NaAlO2 (space group I-42d) was studied in revTPSS, where its enthalpy of formation equals -2.58 eV per atom. When NaAlO2 (Pna21) is measured, the formation enthalpy is -1137.3 kJ/mol (298 K).